First-principles data

r2SCAN+rVV10 gives a free-standing (111) film of 5 cation layers cut from polar orthorhombic (Pca21) HfO2 (polar axis c, with 1 × (NH2⁻ added on the positive face and H⁺ added on the negative face) per 45 Å² cell) (remark: not checked against measurements; sensitive to the arrangement of H) a ΔE_vac (P+ surface minus P− surface) of 0.15 eV and an IE shift vs. bare film (from bulk Ev, avg. of both faces) of -0.81 eV. r2SCAN on r2SCAN+rVV10 geometries predicts that a freestanding Hf₀.₅Zr₀.₅O₂ membrane with (011) faces and 8 cation layers, derived from the polar oIII polymorph (Pca2_1) (polar axis along c, alternating Hf and Zr planes, 2 OH⁻ adsorbed on the positive surface and 2 H⁺ on the negative surface per 37 Å² cell) (remark: not checked against measurements; sensitive to the arrangement of H) has a ΔE_vac (P+ surface minus P− surface) of 0.85 eV. r2SCAN on r2SCAN+rVV10 geometries predicts that a freestanding ZrO₂ membrane with (101) faces and 8 cation layers, derived from the polar oIII polymorph (Pca2_1) (top and bottom surfaces each with 1 adsorbed NH₃ per 37 Å² cell, polar direction c) (remark: not checked against measurements; it may have no barrier to the lower form; sensitive to the arrangement of H; only metastable) has a ΔE_vac (P+ surface minus P− surface) of -1.28 eV.